Relaxed structures from a DFT study of these cases:
- C on O's site with added H near the interface of amorphous Al2O3 on bixbyite In2O3(001)
- C on O's site near the interface of amorphous Al2O3 on bixbyite In2O3(001)

They can include metastable forms and reference structures, such as a clean host or a free molecule. Learned potentials proposed many of the starting structures, and made any amorphous part.

A periodic cell (Al44CIn48O137, charge -2), relaxed in r2SCAN:
230
Lattice="10.1571 0 0 0 10.1571 0 0 0 26.5713" pbc="T T T"
O 6.526 4.03 0.108
O 1.99 4.508 0.227
O 3.904 9.464 0.324
In 2.688 7.771 0.953
In 7.892 2.686 1.119
In 0.115 4.94 1.083
In 7.627 7.75 1.137
In 0.226 9.843 1.074
In 5.303 0.567 1.249
In 2.724 2.79 1.228
In 5.368 5.427 1.249
O 9.315 1.243 2.086
O 1.206 6.441 2.12
O 6.32 9.089 2.113
O 4.213 4.028 2.215
O 4.014 6.784 2.304
O 9.081 8.663 2.449
O 1.726 9.161 2.392
O 3.657 1.328 2.524
O 8.739 4.141 2.464
O 6.801 6.342 2.504
O 6.504 1.743 2.607
O 1.36 3.638 2.648
In 7.818 0.116 3.334
In 2.652 5.249 3.318
In 9.962 2.683 3.687
In 0.459 7.746 3.651
In 5.495 7.764 3.662
In 4.901 2.665 3.767
In 2.638 0.153 3.988
In 7.765 5.219 4.055
O 3.959 8.716 4.748
O 1.316 1.696 4.82
O 6.413 3.678 4.827
O 9.066 6.812 4.797
O 6.75 9.195 4.848
O 8.713 1.273 4.87
O 3.62 4.125 4.891
O 1.689 6.343 4.877
O 6.276 6.432 5.216
O 1.201 9.109 5.195
O 4.057 1.333 5.27
O 9.17 4.024 5.254
In 0.103 0.481 6.229
In 2.628 2.699 6.222
In 7.73 2.694 6.24
In 5.167 4.907 6.232
In 0.098 5.585 6.23
In 2.613 7.78 6.22
In 7.7 7.773 6.209
In 5.171 9.954 6.211
O 6.275 1.356 7.186
O 1.192 4.034 7.217
O 4.036 6.44 7.183
O 9.121 9.113 7.192
O 1.647 1.283 7.589
O 6.72 4.115 7.576
O 8.651 6.344 7.561
O 6.347 8.733 7.632
O 3.574 9.215 7.553
O 9.047 1.716 7.655
O 3.951 3.662 7.658
O 1.263 6.817 7.656
In 7.679 0.16 8.407
In 2.603 5.225 8.413
In 0.417 2.692 8.781
In 5.479 2.688 8.76
In 4.782 7.786 8.753
In 9.851 7.77 8.769
In 2.603 0.185 9.12
In 7.647 5.259 9.106
O 9.001 3.663 9.879
O 3.538 6.35 9.93
O 6.29 6.807 9.889
O 1.217 8.785 9.874
O 6.701 1.274 9.958
O 3.924 1.774 9.957
O 1.642 4.112 10.016
O 8.607 9.206 9.969
O 6.215 4.051 10.344
O 3.991 9.144 10.336
O 1.171 1.38 10.401
O 9.046 6.446 10.361
In 2.532 7.784 11.234
In 5.111 0.54 11.316
In 7.649 2.717 11.289
In 0.043 4.876 11.262
In 5.064 5.542 11.31
In 7.579 7.8 11.3
In 10.151 10.009 11.294
In 2.599 2.72 11.404
O 1.108 6.406 12.223
O 6.183 9.159 12.31
O 9.079 1.394 12.365
O 3.996 4.026 12.495
O 8.679 4.128 12.645
O 3.837 6.809 12.584
O 6.301 1.827 12.694
O 6.583 6.38 12.668
O 8.922 8.793 12.708
O 1.474 9.164 12.675
O 3.546 1.258 12.779
O 1.285 3.686 12.876
In 7.577 0.208 13.45
In 2.545 5.39 13.559
In 0.253 7.677 13.707
In 9.893 2.721 13.876
In 5.257 7.764 13.856
In 4.693 2.627 14.032
In 7.722 5.291 14.082
In 2.654 10.089 14.16
O 8.856 6.844 14.813
O 6.357 3.849 14.946
O 0.966 1.212 15.038
O 1.625 6.784 14.962
O 6.929 9.127 15.075
O 8.547 1.265 15.167
O 3.853 5.153 15.185
O 5.894 1.421 15.357
C 4.019 8.893 15.405
O 8.894 3.794 15.485
O 6.366 6.524 15.494
O 3.277 2.598 15.727
Al 7.328 2.486 15.767
Al 5.47 5.09 15.894
Al 7.874 7.87 15.866
Al 5.564 9.97 15.923
Al 9.833 0.467 16.12
O 1.239 4.007 16.237
O 3.503 8.057 16.323
Al 1.713 2.247 16.419
O 9.393 8.988 16.502
Al 3.045 4.356 16.587
Al 1.956 7.123 16.698
Al 9.818 4.806 16.807
O 4.868 4.122 17.221
O 0.133 6.502 17.214
O 0.636 1.198 17.479
O 7.963 4.979 17.474
O 7.39 2.154 17.551
O 7.437 7.798 17.573
O 5.77 9.878 17.635
O 2.795 5.832 17.694
O 1.51 8.469 17.927
O 2.581 3.025 18.238
Al 9.916 8.083 18.165
O 9.871 3.857 18.444
Al 8.092 3.499 18.494
Al 7.785 6.359 18.492
Al 4.36 3.211 18.587
Al 6.622 0.863 18.718
Al 5.968 8.302 18.671
O 4.237 7.917 19.001
Al 0.826 0.685 19.194
Al 2.676 8.676 19.231
Al 1.225 3.597 19.343
O 5.082 1.782 19.373
Al 3.387 6.152 19.404
O 6.329 6.591 19.396
O 9.728 9.571 19.413
O 9.071 6.979 19.54
O 2.547 0.249 19.644
O 6.935 3.915 19.722
O 4.374 4.552 19.707
O 6.811 9.482 19.738
O 7.852 1.512 20.01
O 0.506 2.144 20.17
O 1.996 4.861 20.31
O 2.168 7.32 20.257
Al 6.013 5.326 20.607
Al 8.332 9.809 20.636
Al 4.022 0.989 20.759
Al 6.575 2.58 20.939
O 4.369 6.259 21.235
Al 8.677 6.781 21.286
Al 9.36 2.257 21.491
O 3.183 2.464 21.485
Al 3.777 4.241 21.457
Al 1.732 6.182 21.631
O 5.624 1.232 21.728
O 7.399 5.674 21.729
O 3.797 9.517 21.745
O 5.536 3.943 21.819
O 8.006 8.369 21.807
O 9.28 0.52 21.952
O 10.143 6.1 22.024
O 7.863 2.944 22.1
Al 4.058 7.734 22.172
O 0.228 3.39 22.448
O 2.595 4.66 22.738
Al 1.895 2.848 22.798
O 2.461 7.372 22.831
O 1.557 0.973 22.925
Al 7.02 4.229 23.088
Al 2.997 0.001 23.185
Al 7.017 8.295 23.328
Al 0.067 0.079 23.381
Al 10.034 4.927 23.405
Al 5.8 1.185 23.475
O 5.291 7.76 23.459
O 0.164 8.575 23.927
O 6.974 10.024 23.956
O 4.171 0.925 24.101
O 6.191 5.398 24.143
O 6.238 2.727 24.16
O 8.502 4.663 24.167
O 8.011 7.368 24.419
O 0.917 5.874 24.541
Al 1.811 7.701 24.526
O 1.681 3.149 24.571
O 2.556 9.35 24.629
O 9.536 1.065 24.74
Al 4.89 6.344 24.875
Al 2.393 4.871 25.119
O 4.174 4.569 25.285
Al 7.544 5.794 25.261
Al 7.98 0.36 25.367
O 3.195 6.794 25.394
Al 9.503 7.772 25.384
Al 0.508 2.253 25.562
Al 5.326 3.253 25.575
Al 3.269 0.474 25.74
O 6.068 6.727 26.265
O 0.937 8.062 26.282
O 8.665 9.152 26.284
O 4.259 2.002 26.412
O 1.633 1.167 26.492
O 6.971 1.173 26.491
O 9.617 3.212 26.543
O 8.838 6.343 26.527

A periodic cell (Al44CIn48O137, charge -1, net moment 1 μB), relaxed in r2SCAN:
230
Lattice="10.1571 0 0 0 10.1571 0 0 0 26.5713" pbc="T T T"
O 6.558 4.003 0.127
O 1.948 4.517 0.182
O 3.865 9.404 0.329
In 2.641 7.707 0.911
In 0.087 4.929 1.017
In 7.874 2.656 1.138
In 7.58 7.699 1.13
In 0.198 9.779 1.064
In 5.26 0.525 1.249
In 2.704 2.792 1.172
In 5.282 5.383 1.165
O 9.302 1.198 2.093
O 1.175 6.398 2.119
O 6.296 9.058 2.121
O 4.19 3.995 2.216
O 3.978 6.75 2.29
O 1.708 9.116 2.399
O 3.638 1.312 2.522
O 8.752 4.114 2.47
O 6.744 6.281 2.487
O 9.054 8.613 2.457
O 6.487 1.699 2.624
O 1.366 3.602 2.632
In 7.814 0.085 3.317
In 2.64 5.211 3.29
In 0.471 7.725 3.635
In 5.494 7.714 3.637
In 4.899 2.65 3.746
In 9.975 2.655 3.662
In 2.647 0.129 3.964
In 7.774 5.199 4.028
O 3.99 8.696 4.724
O 1.341 1.685 4.811
O 6.43 3.654 4.81
O 9.089 6.783 4.782
O 6.773 9.159 4.835
O 8.733 1.249 4.853
O 3.643 4.117 4.888
O 1.72 6.329 4.858
O 9.198 4.01 5.241
O 6.309 6.414 5.212
O 1.237 9.09 5.189
O 4.084 1.309 5.258
In 0.145 0.479 6.209
In 2.679 2.686 6.213
In 7.769 2.679 6.215
In 5.212 4.88 6.223
In 0.143 5.565 6.207
In 2.662 7.76 6.195
In 7.742 7.758 6.194
In 5.22 9.945 6.187
O 6.327 1.348 7.164
O 1.26 4.032 7.189
O 4.093 6.429 7.166
O 9.169 9.104 7.151
O 6.798 4.116 7.544
O 8.72 6.344 7.535
O 3.633 9.194 7.512
O 1.709 1.268 7.556
O 9.11 1.717 7.627
O 1.324 6.8 7.619
O 6.401 8.737 7.603
O 4.022 3.654 7.651
In 7.74 0.158 8.391
In 2.679 5.236 8.414
In 4.854 7.786 8.736
In 9.939 7.772 8.745
In 0.492 2.696 8.752
In 5.58 2.708 8.771
In 2.68 0.163 9.083
In 7.764 5.244 9.091
O 6.413 6.827 9.816
O 1.328 8.753 9.834
O 6.807 1.297 9.935
O 4.019 1.735 9.883
O 9.117 3.661 9.865
O 3.631 6.38 9.927
O 8.712 9.205 9.908
O 1.705 4.134 9.967
O 1.254 1.367 10.322
O 6.373 4.071 10.305
O 9.188 6.43 10.316
O 4.085 9.155 10.29
In 5.197 0.543 11.312
In 2.688 2.706 11.312
In 7.802 2.727 11.296
In 0.134 4.878 11.31
In 5.262 5.633 11.293
In 2.675 7.813 11.27
In 7.705 7.793 11.284
In 0.104 10.001 11.258
O 4.147 4.054 12.151
O 6.294 9.163 12.201
O 1.225 6.432 12.324
O 9.221 1.385 12.382
O 6.446 1.828 12.643
O 6.808 6.38 12.613
O 4.025 6.87 12.635
O 9.097 8.758 12.604
O 1.633 9.197 12.575
O 3.641 1.368 12.749
O 8.775 4.122 12.669
O 1.369 3.65 12.753
In 7.711 0.143 13.391
In 2.739 5.291 13.376
In 4.947 2.783 13.829
In 0.386 7.742 13.784
In 10.043 2.744 13.985
In 5.425 7.816 14.04
In 2.596 0.037 14.137
In 7.89 5.342 14.166
O 3.842 4.287 14.811
O 7.066 9.012 14.84
O 8.946 6.991 14.921
O 6.764 3.595 15.088
O 8.754 1.194 15.201
O 5.75 1.328 15.246
O 1.248 1.455 15.186
O 6.136 6.161 15.243
O 2.126 6.333 15.22
C 4.075 9.104 15.193
O 9.412 4.212 15.385
O 1.033 8.92 15.413
Al 7.271 2.013 15.795
Al 8.028 8.132 15.944
Al 0.037 0.203 16.125
Al 6.04 4.76 16.247
Al 4.672 0.414 16.303
Al 3.122 5.027 16.288
O 1.661 3.985 16.5
Al 1.739 7.418 16.624
Al 0.105 4.856 16.782
O 3.602 1.692 16.943
Al 1.907 2.221 16.881
O 9.131 9.118 16.959
O 4.648 4.22 17.159
O 0.205 6.584 17.264
O 7.033 7.664 17.327
O 7.49 4.92 17.371
O 0.615 1.138 17.578
O 7.381 2.113 17.568
O 3.038 6.315 17.569
O 5.706 10.057 17.592
O 1.469 8.635 17.962
Al 9.879 8.154 18.346
Al 4.074 3.084 18.434
Al 8.032 3.548 18.411
O 9.783 4.046 18.41
Al 7.462 6.355 18.373
Al 5.878 8.477 18.461
O 2.302 2.894 18.649
Al 6.593 0.887 18.761
O 4.209 8.23 18.972
O 5.938 6.482 19.213
Al 0.75 0.754 19.317
Al 3.822 6.385 19.251
Al 2.595 8.773 19.288
O 5.05 1.849 19.442
O 8.768 6.987 19.423
Al 1.023 3.649 19.56
O 6.875 9.404 19.588
O 6.937 3.914 19.712
O 4.187 4.519 19.652
O 9.774 9.526 19.658
O 2.446 0.298 19.789
O 7.724 1.442 20.088
O 2.156 7.281 20.097
O 0.224 2.198 20.243
Al 5.878 5.237 20.552
O 1.799 4.751 20.702
Al 8.244 9.848 20.682
Al 3.943 1.02 20.781
Al 6.458 2.559 20.908
O 4.342 6.312 21.164
Al 8.471 6.815 21.224
Al 1.527 6.36 21.439
O 3.079 2.418 21.546
Al 3.596 4.221 21.454
Al 9.267 2.271 21.661
O 7.218 5.713 21.672
O 5.546 1.192 21.76
O 5.42 3.919 21.769
O 7.856 8.392 21.813
O 3.733 9.467 21.77
O 9.973 6.175 21.945
O 9.139 0.533 22.074
O 7.75 2.981 22.099
Al 3.996 7.703 22.185
O 0.201 3.377 22.6
O 2.351 7.303 22.746
Al 1.901 2.795 22.929
O 1.473 0.917 22.957
Al 6.879 4.236 23.056
O 2.833 4.436 23.1
Al 2.926 10.121 23.188
Al 10.153 0.034 23.419
Al 9.932 4.974 23.355
Al 6.914 8.294 23.353
Al 5.708 1.169 23.496
O 5.196 7.737 23.504
O 0.097 8.518 23.933
O 6.873 10.005 24.009
O 4.087 0.88 24.133
O 8.4 4.691 24.111
O 6.142 2.718 24.168
O 6.083 5.378 24.152
O 7.927 7.363 24.427
O 0.871 5.826 24.484
Al 1.736 7.621 24.477
O 2.491 9.274 24.621
O 1.7 2.979 24.705
O 9.478 0.992 24.808
Al 4.838 6.366 24.897
Al 2.42 4.759 25.011
Al 7.473 5.772 25.242
O 3.134 6.764 25.343
Al 7.905 0.315 25.395
Al 9.434 7.741 25.384
Al 0.454 2.165 25.614
Al 5.322 3.218 25.633
O 4.21 4.597 25.589
Al 3.207 0.404 25.74
O 6.041 6.74 26.274
O 0.867 8.016 26.299
O 8.597 9.107 26.314
O 4.228 1.949 26.434
O 6.922 1.152 26.524
O 8.79 6.303 26.513
O 1.576 1.071 26.562
O 9.577 3.169 26.559

A periodic cell (Al44CIn48O137, charge -1, net moment 1 μB), relaxed in r2SCAN:
230
Lattice="10.1571 0 0 0 10.1571 0 0 0 26.5713" pbc="T T T"
O 6.525 4.032 0.112
O 1.993 4.513 0.242
O 3.905 9.469 0.328
In 2.691 7.775 0.954
In 7.895 2.691 1.119
In 0.115 4.945 1.085
In 7.628 7.754 1.138
In 0.228 9.845 1.073
In 5.305 0.572 1.248
In 2.726 2.791 1.232
In 5.369 5.43 1.251
O 9.319 1.246 2.087
O 1.208 6.445 2.124
O 6.323 9.094 2.115
O 4.214 4.032 2.219
O 4.017 6.788 2.309
O 1.728 9.167 2.396
O 3.662 1.332 2.529
O 8.742 4.143 2.467
O 6.803 6.346 2.508
O 9.084 8.666 2.452
O 6.507 1.746 2.61
O 1.364 3.64 2.655
In 7.822 0.121 3.331
In 2.655 5.252 3.317
In 9.966 2.686 3.687
In 0.466 7.752 3.651
In 5.502 7.769 3.662
In 4.906 2.671 3.767
In 2.644 0.158 3.99
In 7.771 5.224 4.056
O 3.969 8.72 4.749
O 1.322 1.701 4.822
O 6.418 3.684 4.826
O 9.074 6.816 4.797
O 6.758 9.199 4.847
O 8.718 1.277 4.867
O 3.627 4.133 4.894
O 1.698 6.35 4.878
O 6.282 6.438 5.219
O 1.211 9.114 5.197
O 4.064 1.338 5.271
O 9.177 4.03 5.255
In 0.112 0.488 6.227
In 2.636 2.707 6.221
In 7.737 2.7 6.236
In 5.174 4.912 6.234
In 0.109 5.59 6.229
In 2.624 7.785 6.22
In 7.71 7.779 6.208
In 5.181 9.96 6.21
O 6.283 1.363 7.184
O 1.205 4.044 7.217
O 4.047 6.445 7.196
O 9.132 9.119 7.189
O 1.657 1.29 7.587
O 9.056 1.723 7.65
O 6.73 4.121 7.572
O 8.664 6.352 7.56
O 6.358 8.739 7.63
O 3.585 9.22 7.554
O 3.959 3.668 7.66
O 1.279 6.823 7.657
In 7.689 0.167 8.4
In 2.617 5.235 8.42
In 0.426 2.7 8.773
In 5.489 2.695 8.758
In 4.795 7.795 8.752
In 9.87 7.779 8.763
In 2.613 0.193 9.116
In 7.661 5.263 9.1
O 9.013 3.671 9.874
O 6.303 6.815 9.887
O 1.233 8.792 9.882
O 6.711 1.274 9.958
O 3.934 1.782 9.961
O 1.652 4.121 10.012
O 3.551 6.357 9.961
O 8.621 9.216 9.965
O 6.226 4.059 10.341
O 4.008 9.155 10.336
O 1.18 1.39 10.398
O 9.067 6.454 10.355
In 2.559 7.806 11.247
In 5.12 0.548 11.314
In 7.66 2.724 11.279
In 0.058 4.884 11.256
In 5.081 5.554 11.311
In 7.601 7.805 11.28
In 0.007 10.017 11.286
In 2.606 2.733 11.394
O 1.143 6.412 12.219
O 6.178 9.152 12.333
O 9.092 1.398 12.365
O 4.003 4.052 12.487
O 8.696 4.129 12.64
O 6.306 1.832 12.687
O 6.627 6.365 12.651
O 3.877 6.878 12.654
O 8.927 8.794 12.705
O 1.48 9.17 12.69
O 3.542 1.264 12.789
O 1.301 3.691 12.877
In 7.592 0.218 13.432
In 2.559 5.401 13.555
In 0.251 7.664 13.691
In 9.904 2.728 13.869
In 5.381 7.737 13.853
In 4.687 2.636 14.023
In 7.732 5.265 14.087
In 2.593 10.153 14.167
O 8.859 6.828 14.817
O 6.35 3.826 14.95
O 1.617 6.782 14.97
O 0.946 1.21 15.055
O 6.933 9.08 15.05
O 8.529 1.238 15.173
O 3.844 5.119 15.181
O 5.878 1.385 15.329
C 3.963 8.912 15.389
O 8.884 3.773 15.48
O 6.329 6.507 15.463
O 3.261 2.56 15.729
Al 7.313 2.46 15.761
Al 5.459 5.063 15.895
Al 7.928 7.879 15.882
Al 5.597 9.937 15.899
Al 9.815 0.464 16.137
O 1.225 4 16.235
O 3.518 8.018 16.223
Al 1.699 2.244 16.45
O 9.385 8.98 16.521
Al 3.033 4.338 16.586
Al 1.882 7.078 16.712
Al 9.796 4.783 16.808
O 4.849 4.102 17.221
O 0.111 6.488 17.223
O 0.617 1.188 17.493
O 7.362 2.137 17.541
O 7.944 4.964 17.466
O 7.413 7.771 17.557
O 5.751 9.854 17.609
O 2.786 5.827 17.678
O 1.519 8.452 17.904
O 2.556 3.019 18.231
Al 9.915 8.078 18.198
O 9.849 3.839 18.437
Al 8.069 3.477 18.492
Al 7.773 6.342 18.491
Al 4.34 3.196 18.592
Al 6.593 0.849 18.711
Al 5.955 8.281 18.663
O 4.212 7.909 18.948
Al 0.81 0.69 19.215
Al 2.663 8.673 19.238
Al 1.203 3.599 19.345
O 5.052 1.755 19.358
Al 3.364 6.14 19.403
O 6.312 6.58 19.387
O 9.726 9.56 19.421
O 9.057 6.975 19.537
O 2.527 0.243 19.645
O 6.914 3.906 19.716
O 4.353 4.54 19.708
O 6.797 9.466 19.719
O 7.825 1.499 19.996
O 0.491 2.151 20.181
O 1.971 4.872 20.29
O 2.153 7.32 20.253
Al 6.002 5.325 20.608
Al 8.311 9.815 20.636
Al 4.016 0.984 20.764
Al 6.578 2.577 20.942
O 4.362 6.269 21.219
Al 8.67 6.784 21.292
Al 9.37 2.263 21.52
O 3.178 2.46 21.485
Al 3.779 4.228 21.46
Al 1.727 6.178 21.635
O 5.62 1.233 21.726
O 7.392 5.674 21.723
O 3.791 9.514 21.742
O 5.534 3.944 21.82
O 7.992 8.373 21.805
O 9.272 0.522 21.952
O 10.137 6.104 22.029
O 7.864 2.948 22.096
Al 4.056 7.732 22.18
O 0.23 3.394 22.468
O 2.589 4.661 22.721
Al 1.898 2.849 22.808
O 2.459 7.369 22.834
O 1.552 0.974 22.925
Al 7.017 4.233 23.092
Al 2.992 0.001 23.186
Al 7.012 8.3 23.334
Al 0.062 0.077 23.383
Al 10.032 4.935 23.414
Al 5.795 1.188 23.477
O 5.287 7.76 23.464
O 0.163 8.575 23.931
O 6.97 10.028 23.959
O 4.166 0.929 24.1
O 6.189 5.403 24.146
O 6.236 2.731 24.159
O 8.498 4.667 24.17
O 8.009 7.373 24.422
O 0.922 5.874 24.548
Al 1.81 7.703 24.531
O 1.694 3.151 24.582
O 2.555 9.351 24.632
O 9.536 1.068 24.741
Al 4.889 6.349 24.881
Al 2.393 4.875 25.137
O 4.173 4.575 25.29
Al 7.542 5.798 25.264
Al 7.978 0.366 25.368
O 3.194 6.799 25.407
Al 9.501 7.779 25.389
Al 0.509 2.256 25.564
Al 5.326 3.256 25.577
Al 3.268 0.476 25.742
O 6.069 6.731 26.271
O 0.934 8.07 26.29
O 8.663 9.159 26.289
O 4.257 2.005 26.415
O 1.63 1.167 26.5
O 6.971 1.179 26.493
O 9.62 3.218 26.545
O 8.838 6.348 26.532

A periodic cell (Al44CIn48O137, charge +3, net moment 1 μB), relaxed in r2SCAN:
230
Lattice="10.1571 0 0 0 10.1571 0 0 0 26.5713" pbc="T T T"
O 9.606 3.284 -0.001
O 6.513 4.093 0.116
O 1.974 4.548 0.313
O 3.892 9.509 0.353
In 2.694 7.81 0.977
In 7.886 2.736 1.123
In 0.089 5.001 1.109
In 0.227 9.871 1.082
In 7.619 7.789 1.165
In 5.308 0.601 1.254
In 2.717 2.809 1.266
In 5.362 5.466 1.28
O 9.321 1.275 2.095
O 6.319 9.125 2.147
O 4.221 4.057 2.245
O 1.216 6.47 2.153
O 4.019 6.818 2.353
O 1.73 9.197 2.424
O 8.752 4.159 2.496
O 6.81 6.366 2.541
O 9.089 8.691 2.484
O 3.679 1.355 2.56
O 6.521 1.77 2.628
O 1.385 3.656 2.709
In 7.832 0.144 3.322
In 2.672 5.265 3.317
In 9.989 2.684 3.68
In 0.486 7.78 3.655
In 5.532 7.777 3.672
In 4.928 2.688 3.768
In 2.679 0.164 3.994
In 7.798 5.233 4.064
O 1.355 1.704 4.845
O 6.452 3.684 4.838
O 9.12 6.811 4.811
O 4.016 8.728 4.776
O 8.756 1.268 4.875
O 3.662 4.146 4.925
O 1.741 6.355 4.893
O 6.806 9.2 4.867
O 1.268 9.108 5.222
O 4.11 1.339 5.295
O 9.215 4.027 5.271
O 6.322 6.443 5.252
In 0.162 0.488 6.206
In 2.69 2.701 6.216
In 7.787 2.685 6.209
In 5.226 4.897 6.231
In 0.174 5.574 6.201
In 2.686 7.768 6.204
In 7.763 7.773 6.195
In 5.238 9.957 6.196
O 6.35 1.343 7.183
O 1.266 4.035 7.23
O 4.105 6.422 7.222
O 9.203 9.105 7.181
O 1.724 1.265 7.603
O 9.116 1.711 7.648
O 6.797 4.096 7.56
O 8.747 6.346 7.556
O 6.425 8.736 7.638
O 3.655 9.185 7.566
O 4.018 3.646 7.696
O 1.362 6.804 7.657
In 7.771 0.142 8.367
In 2.682 5.223 8.416
In 0.503 2.673 8.742
In 5.571 2.664 8.728
In 4.873 7.773 8.729
In 9.97 7.761 8.718
In 7.791 5.202 9.049
In 2.673 0.124 9.094
O 6.421 6.772 9.813
O 6.799 1.229 9.937
O 9.127 3.633 9.871
O 1.329 8.704 9.933
O 8.736 9.185 9.934
O 4.029 1.693 9.952
O 1.732 4.109 10.021
O 3.621 6.339 9.998
O 6.365 4.001 10.295
O 9.234 6.406 10.328
O 4.08 9.108 10.349
O 1.248 1.312 10.382
In 7.778 2.658 11.229
In 5.242 5.536 11.188
In 7.767 7.739 11.194
In 5.232 0.479 11.265
In 2.677 2.628 11.301
In 0.144 4.853 11.28
In 2.673 7.782 11.31
In 0.109 9.926 11.287
O 4.158 3.974 12.217
O 6.311 9.06 12.187
O 9.159 1.297 12.358
O 6.836 6.261 12.528
O 1.204 6.365 12.511
O 6.422 1.745 12.642
O 8.755 4.074 12.608
O 4.001 6.818 12.7
O 9.07 8.703 12.68
O 1.659 9.114 12.731
O 1.386 3.562 12.771
O 3.619 1.288 12.928
In 2.737 5.166 13.316
In 7.662 0.074 13.408
In 5.664 7.601 13.709
In 9.936 2.661 13.812
In 4.957 2.757 13.818
In 0.293 7.684 13.923
In 7.877 5.251 14.123
In 2.357 0.218 14.206
O 3.88 4.579 14.899
O 6.776 8.991 14.897
O 6.648 3.582 15.047
O 8.757 6.979 14.954
O 0.899 1.395 15.11
O 8.565 1.017 15.214
O 6.18 6.198 15.245
O 5.705 1.31 15.266
O 9.238 3.975 15.298
C 4.147 8.57 15.352
O 1.095 8.943 15.492
O 3.4 7.718 15.749
Al 7.229 2.024 15.794
O 0.974 6.165 15.815
Al 7.768 8.044 15.964
Al 10.014 0.144 16.108
Al 4.776 0.222 16.203
O 3.197 0.966 16.169
O 1.704 3.673 16.199
Al 5.985 4.773 16.216
Al 0.226 4.644 16.392
Al 3.136 4.68 16.488
Al 1.843 1.972 16.739
Al 1.804 7.393 16.738
O 9.026 8.99 16.929
O 4.675 3.957 17.153
O 7.407 4.962 17.354
O 6.877 7.649 17.401
O 0.563 1.015 17.566
O 7.341 2.119 17.56
O 2.788 6.011 17.636
O 5.549 9.978 17.664
O 9.855 4.123 18.107
O 1.249 8.315 18.132
Al 8.037 3.589 18.346
O 2.427 2.829 18.398
Al 7.462 6.367 18.429
Al 9.654 8.424 18.52
Al 4.168 3.187 18.662
Al 5.76 8.354 18.673
Al 6.533 0.878 18.777
O 4.009 8.024 18.88
Al 1.075 3.724 19.291
Al 0.712 0.841 19.352
O 4.996 1.813 19.409
O 8.877 7.012 19.351
Al 2.498 8.739 19.423
Al 3.272 6.206 19.47
O 6.141 6.682 19.475
O 6.799 9.447 19.644
O 2.382 0.306 19.744
O 6.995 3.994 19.701
O 4.274 4.588 19.68
O 9.666 9.711 19.703
O 7.685 1.494 20.074
O 0.227 2.372 20.114
O 1.859 4.989 20.185
O 2.099 7.375 20.395
Al 5.951 5.393 20.662
Al 3.982 1.043 20.847
Al 8.156 9.95 20.788
Al 6.539 2.648 20.952
O 4.281 6.304 21.231
Al 8.583 6.847 21.293
O 3.125 2.521 21.504
Al 3.743 4.267 21.471
Al 9.304 2.372 21.63
O 7.325 5.751 21.747
Al 1.672 6.206 21.725
O 5.586 1.281 21.764
O 5.488 3.994 21.791
O 7.913 8.434 21.825
O 3.735 9.547 21.759
O 10.055 6.158 22.016
O 9.184 0.642 22.058
O 7.796 3.044 22.122
Al 3.998 7.761 22.236
O 0.193 3.46 22.542
O 2.506 4.72 22.652
O 1.51 1.025 22.925
Al 1.862 2.907 22.857
O 2.42 7.403 22.915
Al 2.94 0.036 23.224
Al 6.959 4.276 23.154
Al 0.027 0.135 23.44
Al 6.957 8.336 23.394
Al 5.758 1.23 23.521
Al 9.959 5.008 23.454
O 5.231 7.806 23.506
O 0.115 8.622 23.964
O 6.938 10.073 23.995
O 4.125 0.964 24.121
O 6.174 2.794 24.171
O 8.438 4.711 24.209
O 6.132 5.463 24.172
O 7.968 7.406 24.458
O 1.704 3.198 24.626
O 0.89 5.908 24.571
Al 1.766 7.761 24.593
O 2.491 9.415 24.68
O 9.524 1.116 24.808
Al 4.842 6.405 24.93
Al 2.349 4.925 25.22
O 4.128 4.634 25.316
Al 7.488 5.831 25.315
Al 7.957 0.407 25.403
Al 9.454 7.824 25.421
O 3.148 6.857 25.486
Al 0.502 2.31 25.61
Al 5.285 3.314 25.604
Al 3.245 0.524 25.776
O 6.035 6.779 26.313
O 0.893 8.11 26.334
O 8.626 9.199 26.33
O 4.239 2.05 26.444
O 6.946 1.237 26.511
O 1.616 1.218 26.555
O 8.808 6.385 26.567
